With r2SCAN with semicore states, we obtain for a Zn atom (bonded to 4 O at 1.95 to 2.03 Å) in amorphous phase of In-Ga-Zn-O with 1:1:4 cation stoichiometry (defect-free, quenched sample 1) (remark: such values missed their lab check; a learned potential made the glass; the sign means little, as η is near 1) a QCC C_Q for Zn-67 of -17.1 MHz.

With r2SCAN meta-GGA, we obtain for the Σ35 (513)[11-2] symmetric tilt grain boundary in fluorite NiSi2 (remark: a lower structure may exist) a minimum Ni-Ni distance of 2.48 Å, a d_min(Ni-Si) of 2.19 Å and a minimum Si-Si distance of 2.31 Å.

With a collision-limit estimate on ωB97M(2)//PBE0-D3(BJ) with Lindemann falloff, we obtain for the gas-phase reaction CH3OH → CH3 + OH (remark: not checked against measurements) a log10 of the upper-bound rate coefficient in s⁻¹ (300 °C, 100 Pa N2 buffer gas) of -20.3.

With PBEsol ΔSCF on r2SCAN+rVV10 geometries, we obtain for a C atom (bonded to 3 H and C) of intact adsorbed RuCpEt(CO)2 on amorphous Al2O3 bearing 7.2 OH groups per square nanometer (coverage 0.90 per nm²) (remark: its lab check passed, but had no case like this; one small patch, and a learned potential made the glass; the surface is metastable, as it has a lower form) a C 1s core ionization energy (relative to the vacuum level of the surface with no adsorbate, calibrated using one experimental peak) of 289.81 eV.